According to rev-vdW-DF2//r²SCAN+rVV10, AlCl3 adsorbed on germanium (100)-(2×1) terminated with one Cl per dimer atom (adsorbed as the whole molecule, 0.78 per square nanometre) (remark: not checked against measurements) has a binding energy relative to ½ Al2Cl6 (negative = more stable than ½ Al2Cl6) of -0.05 eV.
According to rev-vdW-DF2//r²SCAN+rVV10, the reaction GaH(g) → GaH* (adsorption of a growth species) on 2×2 Al adatom structure of clean AlN(0001) (1.00 nm² slab cell) (remark: not checked against measurements; includes a rearrangement of the surface) has a ΔE_ads (negative when energetically favorable) of -2.72 eV.
According to ωB97M-V//r²SCAN+rVV10, AlMe2Cl on clean Cu2O(111) (adsorbed as the whole molecule, 0.81 per square nanometre) (remark: not checked against measurements; the surface is metastable, as it has a lower form; at best metastable, as a reacted form is lower in r2SCAN+rVV10) has an energy of adsorption from one-half of an isolated [(CH3)2AlCl]2 molecule of -2.61 eV.
At the r²SCAN+rVV10 level, AlMe2Cl adsorbed on hydroxylated bixbyite In2O3(111), with 3.4 bridging OH per nm² (coverage 0.56 per nm², intact) (remark: not checked against measurements; at best metastable, as a reacted form is lower in r2SCAN+rVV10) shows an energy of adsorption from one-half of an isolated [(CH3)2AlCl]2 molecule of -2.00 eV.
At the rev-vdW-DF2 level, the TMA precursor adsorbed on bare Cu(110) (adsorbed as the whole molecule, 0.93 per square nanometre) (remark: the same calculation in r2SCAN+rVV10 missed its lab check) shows an adsorption energy referenced to half a gas-phase Al2Me6 dimer of -0.93 eV.
According to HSE06-D3(BJ) on r²SCAN+rVV10 geometries, an isolated NH3 molecule on a freestanding monolayer of hexagonal BN with a four-atom nanopore (one nitrogen atom and its three neighbors missing) whose 6 rim atoms are replaced by oxygen (remark: r2SCAN+rVV10 missed its lab check on the few such cases measured) has a physical adsorption energy (negative = energetically favorable) of -0.250 eV.
At the HSE06-D3//r²SCAN+rVV10 level, AlCl3 on amorphous SiO2 bearing 2.1 nm⁻² –OSi(CH3)3 and 2.1 nm⁻² OH (adsorbed as the whole molecule, 0.69 per square nanometre) (remark: not checked against measurements; distant slab atoms move, so it may depend on the cell's size; one small patch, and a learned potential made the glass; the surface is metastable, as it has a lower form) shows a binding energy relative to ½ Al2Cl6 (negative = more stable than ½ Al2Cl6) of -1.06 eV.
According to r²SCAN+rVV10 on rescaled rev-vdW-DF2 geometries, H* on Ru(10-10) (most favorable site, 1.4 H atoms nm⁻²) (remark: the same calculation in rev-vdW-DF2 missed its lab check on pure metals) has an energy change per hydrogen atom adsorbed from H2 gas (negative if energy is released) of -0.65 eV.